First-principles data

cesium lithium bromide Cs2Li3Br5 [No. 12], (010) slab, 4.3 Å thick film
functional: HSE06
surface energy: 0.11 J/m2

iridium platinum germanide Ir2PtGe4 [No. 12], (001) slab, 16.9 Å thick film
functional: PBEsol
surface energy: 1.50 J/m2

Rb2NaRhF6 [Fm-3m], (110) surface, 12.0 Å film
functional: r²SCAN+D3(BJ)
surface energy: 0.65 J/m2

intermetallic Zr3NiCu2Al3(10-10) slab [No. 189], 11.2 Å thick film
functional: r2SCAN
surface energy: 2.13 J/m2

barium indium oxide(001) slab [No. 12], 17.8 Å thick film
functional: r2SCAN
surface energy: 1.07 J/m2

intermetallic Zr4TiZn(101) slab [No. 123], 12.0 Å thick film
functional: WC
remark: doubtful: it includes the strain energy of another functional's geometry
surface energy: 2.09 J/m2

intermetallic VPtGa(100) slab [No. 107], 9.7 Å thick film
functional: HSE06
remark: doubtful: it includes the strain energy of another functional's geometry
surface energy: 2.03 J/m2

magnesium bismuth oxide MgBi2O6 [No. 136], (001) slab, 4.9 Å thick film
functional: PET-OMat-S (machine-learned potential)
surface energy: 1.55 J/m2

yttrium scandium antimonide YScSb [No. 129], (100) slab, 8.6 Å thick film
functional: HSE06
remark: doubtful: it includes the strain energy of another functional's geometry
surface energy: 1.22 J/m2

NbPtGe [Pnma], (001) surface, 7.5 Å film
functional: PET-OMat-S (machine-learned potential)
surface energy: 1.74 J/m2

GdFeO3-type lanthanum titanium trioxide(100) slab, 11.2 Å thick film
functional: r2SCAN
surface energy: 1.26 J/m2

full-Heusler HfPd2Sn(110) slab, 11.5 Å thick film
functional: r2SCAN
surface energy: 1.39 J/m2

intermetallic TaWMo2(010) slab [No. 44], 6.7 Å thick film
functional: HSE06
remark: doubtful: it includes the strain energy of another functional's geometry
surface energy: 3.49 J/m2

Sn2AsTe(11-20) slab [No. 160], 8.2 Å thick film
functional: HSE06
remark: doubtful: it includes the strain energy of another functional's geometry
surface energy: 0.32 J/m2

cesium indium bromide CsInBr3 [No. 225], (110) slab, 12.1 Å thick film
functional: HISS
remark: doubtful: it includes the strain energy of another functional's geometry
surface energy: 0.11 J/m2

intermetallic SrMgSn(010) slab [No. 62], 9.7 Å thick film
functional: r²SCAN+rVV10
remark: doubtful: it includes the strain energy of another functional's geometry
surface energy: 0.91 J/m2

intermetallic Ta5VMo4(110) slab [No. 123], 4.5 Å thick film
functional: HSE06
remark: doubtful: it includes the strain energy of another functional's geometry
surface energy: 2.91 J/m2

germanium(IV) oxide(010) slab [No. 33], 7.2 Å thick film
functional: r2SCAN
surface energy: 1.60 J/m2

intermetallic Ta3Mo(100) slab [No. 51], 6.9 Å thick film
functional: PET-OMat-S (machine-learned potential)
surface energy: 2.44 J/m2

Ti6AuGa5 [Immm], (001) surface, 11.8 Å film
functional: HSE06
remark: doubtful: it includes the strain energy of another functional's geometry
surface energy: 1.74 J/m2

BaPtIn3 [I4mm], (100) surface, 4.8 Å film
functional: r2SCAN
surface energy: 0.71 J/m2

nickel(111) slab [No. 225], 18.0 Å thick film
functional: LDA
remark: doubtful: it includes the strain energy of another functional's geometry
surface energy: 2.50 J/m2
measured: Ni (Fm-3m): mean surface energy 2.28 J/m² (crystal-vapor)

intermetallic TaNi5(100) slab [No. 65], 3.6 Å thick film
functional: EAM (force field)
surface energy: 2.06 J/m2

intermetallic CaMgAuAl(001) slab [No. 12], 15.1 Å thick film
functional: optPBE-vdW
remark: doubtful: it includes the strain energy of another functional's geometry
surface energy: 0.97 J/m2

intermetallic Hf5Ga(010) slab [No. 65], 19.6 Å thick film
functional: r2SCAN
surface energy: 2.07 J/m2

matlockite-type cerium(III) oxychloride(100) slab, 4.0 Å thick film
functional: MACE-MPA-0 (machine-learned potential)
surface energy: 0.38 J/m2

intermetallic Pt3Sn4(001) slab [No. 12], 16.2 Å thick film
functional: r²SCAN+SOC
surface energy: 0.85 J/m2

intermetallic SrMgAu2Ga2(10-10) slab [No. 164], 7.7 Å thick film
functional: r²SCAN+SOC
remark: doubtful: it includes the strain energy of another functional's geometry
surface energy: 0.97 J/m2

cesium tin selenide CsSnSe3 [No. 2], (100) slab, 17.7 Å thick film
functional: PBEsol
surface energy: 0.17 J/m2

intermetallic SrAg3Ga(100) slab [No. 107], 9.4 Å thick film
functional: HISS
remark: doubtful: it includes the strain energy of another functional's geometry
surface energy: 0.74 J/m2

Ga2Al3As4Sb(010) slab [No. 44], 6.1 Å thick film
functional: PET-MAD-S 1.6 (machine-learned potential)
surface energy: 0.77 J/m2

barium calcium telluride BaCaTe4 [No. 125], (100) slab, 3.4 Å thick film
functional: PBEsol
surface energy: 0.52 J/m2